Sc4C3 (I-43d), holes by HSE06 + spin-orbit coupling → S at carrier concentration 1e+18 cm⁻³ and T = 600 K 501 μV K⁻¹, S at carrier concentration 1e+19 cm⁻³ and T = 600 K 305 μV K⁻¹, S at carrier concentration 1e+20 cm⁻³ and T = 600 K 130 μV K⁻¹